Compound & Space group & Case & Functional & Remark & Surface energy [J/m²] \\
\hline
TaMnPt$_2$ & #139 & (100) facet, 5.8 Å thin film & r²SCAN & doubtful: it includes the strain energy of another functional's geometry & 2.27 \\